Calculated properties

free-standing (001) slab of antipolar orthorhombic (Pbca) Hf₀.₅Zr₀.₅O₂ with 2 cation layers, indexed on a 10.0 × 5.2 × 5.1 Å cell, Hf and Zr in alternate planes, bare | HSE06 on r2SCAN+rVV10 geometries (remark: not checked against measurements; the film left that phase as it relaxed, and what it became depends on the search) | surface excess energy per unit area relative to the parent crystal, averaged over both sides: 1.077 J/m² | total energy relative to the bulk m-phase (P21/c): 938.0 meV per cation | magnitude of the vacuum-level step across the film: 0.00 eV